First-principles data

1. monoclinic indium gallium sulfide InGa₃S₆ (space group #4): r2SCAN+rVV10 average volume per atom 22 A^3/atom
2. monoclinic iron zirconium sulfide Fe₂ZrS₇ (space group #6): r2SCAN+rVV10 average volume per atom 16 A^3/atom
3. Co5Si10Bi2 (space group P-3m1), no spin: r2SCAN+rVV10 average volume per atom 15 A^3/atom
4. V3Fe5Zn2 (space group P4/mmm): r2SCAN average volume per atom 13 A^3/atom
5. hexagonal titanium manganese gallium carbide Ti₂Mn₂GaC₃ (space group #194): r2SCAN average volume per atom 11 A^3/atom
6. cubic yttrium nickel aluminum oxide YNi₃Al₄O₁₂ (space group #204): r2SCAN average volume per atom 9 A^3/atom
7. trigonal yttrium nickel titanium sulfide YNiTiS₅ (space group #143): r2SCAN+rVV10 average volume per atom 20 A^3/atom
8. LaRuBeZn (space group Pmma): r2SCAN+rVV10 average volume per atom 18 A^3/atom